Calculated properties

formula, symmetry, system, method, remark, result
ZnSiPAs, I2_12_12_1, -, HSE12, -, calculated widest gap in the density of states around E_F 2.045 eV; calculated gap between the highest occupied and lowest unoccupied levels 2.045 eV
VNbI6, P-31m, "neutral Li interstitial defect, supercell size: 24 atoms", r²SCAN+D3(BJ)-ATM, -, largest local magnetic moment (spin contribution) 2.576 Bohr magnetons
BiSn3Cu2Au2, P3m1, "(11-20) facet, 10.7 Å thin film", r2SCAN, -, mean nearest-neighbour (NN) spacing 2.655 Å; slab thickness d between the centres of the outermost atoms 8.839 Å; smallest interatomic separation 2.596 Å
CaRhBi, Pnma, -, rev-vdW-DF2, -, calculated band gap 0.0 eV
AlGaNP, Cm, "neutral vacant N site (site 1 of 3), supercell size: 36 atoms", r²SCAN+rVV10, -, calculated widest gap in the density of states around E_F 0.349 eV; calculated gap between the highest occupied and lowest unoccupied levels 0.000 eV
GaPdSc, P-6m2, -, PBEsol, -, θ_D from the mean sound velocity 314.0 K
Sr3NaSb2H, Immm, "(100) facet, 9.4 Å thin film", HSE06, -, calculated smallest direct gap 0.595 eV
Pd3PtTe5Se3, P1, -, OFR2, doubtful: it includes the strain energy of another functional's geometry, formation energy from the elements -0.4 eV per atom